Simulation summary

| Compound | Case | Method | Remark | Length of the shortest aluminum–oxygen bond [Å] | Longest Al-O bond distance [Å] | d(Al–S_ads) [Å] |
|---|---|---|---|---|---|---|
| hydroxylated α-Al2O3(1-102), with 4.1 terminal OH and 4.1 bridging OH per nm² | surface Al atom (bonded to 5 O, and to S of the adsorbate; 1.5 Å below the adsorbate-free surface's top heavy atom) beside reacted EtSH (split into C2H5S (on Al) and H (on O)), coverage 0.82 per nm² | r2SCAN+rVV10 | other products may be lower | 1.79 | 2.06 | 2.38 |